In<sub>2</sub>Ga<sub>2</sub>SbAs<sub>3</sub> [R3m]; DFT-r2SCAN; mass density 5.470 g/cc; nearest-neighbor distance averaged over all atoms 2.529 angstrom; unit-cell parameter a 4.249 angstrom; lattice parameter c 41.67 angstrom; mean bond length between the Sb site and its 4 nearest neighbours 2.674 angstrom
In<sub>2</sub>SnTe<sub>5</sub> [P1]; DFT-PBEsol; cell volume per atom 38 A^3/atom
HgCdC4N4S4 [I-4]; DFT-PBEsol; lowest Γ-point phonon frequency excluding acoustic modes (imaginary reported as negative) 30.29 cm^-1; mean high-frequency relative permittivity 3.431; directionally averaged long-wavelength refractive index 1.852; double refraction (n<sub>e</sub> − n<sub>o</sub>) -0.175 [experiment: refractive index 1.792 (at 530 nm, along c, 300 K)]
SrZn<sub>2</sub>O<sub>3</sub> [Immm], under biaxial strain of -1.5% in the (001) plane; MACE-MPA-0 (machine-learned potential); E(ε) − E(0) 3.546 meV per atom; avg. in-plane stress (+ = tension) -2.988 GPa
Zr2CuAl [Pmmm]; DFT-PBEsol; isotropic Poisson ratio (VRH) 0.325; longitudinal sound speed in the polycrystalline material 5.252 km s⁻¹; transverse acoustic velocity v<sub>T</sub> in polycrystalline form 2.673 km s⁻¹; elastic Debye temperature θ<sub>D</sub> 342.6 K
MgSbSe<sub>2</sub>Br [C2/m]; DFT-r2SCAN; E<sub>f</sub> -1.0 eV per atom
Ca<sub>3</sub>AsF<sub>3</sub> [P2<sub>1</sub>/m]; DFT-r2SCAN; mass density 2.797 g/cc; nearest-neighbor distance averaged over all atoms 2.311 angstrom; unit-cell parameter a 7.443 angstrom; lattice constant b 4.219 angstrom; lattice parameter c 9.773 angstrom; angle β between the conventional lattice vectors a and c 102.6 °
PdAu<sub>2</sub>Sn<sub>4</sub> [R-3m], uniaxially strained by +2% along [0001]; PET-MAD-S 1.6 (machine-learned potential); lowest Γ-point phonon frequency excluding acoustic modes (imaginary reported as negative) 29.92 cm^-1
Ge<sub>2</sub>Nb<sub>2</sub>O<sub>7</sub> [C2/m]; LAK; m<sub>e</sub>* 1.42 m_0
CuAgSn<sub>2</sub>N<sub>2</sub>O<sub>2</sub> [Pm]; DFT-PBEsol (remark: without LO-TO splitting); highest optical phonon frequency at Γ 743 cm^-1
PbCl<sub>4</sub> [C2/c], under 3 GPa; r2SCAN+D3(BJ); unit-cell parameter a 11.41 angstrom; lattice constant b 5.012 angstrom; lattice parameter c 9.859 angstrom; mass density 4.573 g/cc; nearest-neighbor distance averaged over all atoms 2.391 angstrom; minimum first-shell distance around Cl 2.390 angstrom
WRu<sub>2</sub>Ag [Ama2]; OFR2; cell volume per atom 15 A^3/atom
Zr<sub>2</sub>SnPtSe<sub>8</sub> [P3m1], under biaxial strain of +3% in the (0001) plane; DFT (LDA); electronic DOS in a window of about ±0.4 eV centered on the Fermi energy 0.168 states/eV per atom
AgCu<sub>2</sub>Ga [P-6m2]; optB88-vdW (remark: doubtful: it includes the strain energy of another functional's geometry); E<sub>f</sub> 0.1 eV per atom
alpha-Ti [P6<sub>3</sub>/mmc], under biaxial strain of +2.4% in the (10-10) plane; DFT-PBEsol; lowest Γ-point phonon frequency excluding acoustic modes (imaginary reported as negative) 121.4 cm^-1
Ag2CuSiTe4 [I-42m], +1% uniaxial strain along [001]; r2SCAN-L; electronic DOS in a window of about ±0.2 eV centered on the Fermi energy 0.519 states/eV per atom